| Compound | Space group | Case | Functional | Remark | Result |
|---|---|---|---|---|---|
| trigonal ordered Mg0.25Cd0.75Se0.75Te0.25 | P3m1 | - | MACE-MPA-0 (machine-learned potential) | - | E_f -0.74 eV/atom |
| tetragonal Bi2O2Se | I4/mmm | [001]–[110] shear strain: +4.5% | PBE0 | - | theoretical energy band gap 1.83 eV |
| orthorhombic ZnSbP | I212121 | - | HISS+SOC | - | theoretical energy band gap 0.55 eV |
| BaSnTeO6 | P-6c2 | on the lattice of BaGeTeO6 | r²SCAN | - | static ε_r 8.1 |
| Ta2AlB | P63/mmc | - | HSE06 | - | lowest ω_opt(Γ) (< 0 if imaginary) 65.99 1/cm |
| orthorhombic ordered SrMnSn0.5Ge0.5 | Imma | - | PET-OMat-S (machine-learned potential) | not the ground state | E_f -0.26 eV/atom |
| orthorhombic SeO2 | P212121 | - | LDA | - | theoretical E_g^dir 3.333 eV |
| cubic ordered Zr0.5Ti0.5F3 | Fm-3m | - | PBEsol+DMFT | not the ground state | theoretical energy band gap 2.31 eV |